* an O vacancy near the interface of amorphous Al2O3 on amorphous InGaZnO4, 3.1 Å into the amorphous Al2O3 from interface 2, at a site bonded to 3 Al: r2SCAN meta-GGA (remark: one site in one model; one charge is only metastable; the same calculation in HSE06 missed its lab check) E(+1/0) − EV, with EV of amorphous InGaZnO₄ 2.71 eV